At the ωB97M-V//ωB97X-D3(BJ) level, the gas-phase EI fragmentation C6HF5 + e⁻ → [C6F5]⁺ + H + 2e⁻ (parent molecule: pentafluorobenzene) (remark: a ground state's spin is unsure; spin-contaminated) shows a thermochemical threshold energy at 0 K of 14.74 eV.
At the B2GP-PLYP-D3(BJ)//ωB97X-D3(BJ) level, the gas-phase dissociative electron attachment e⁻ + Te(NMe2) → Te⁻ + NMe2 (remark: not checked against measurements) shows a thermochemical threshold energy at 0 K of 0.07 eV.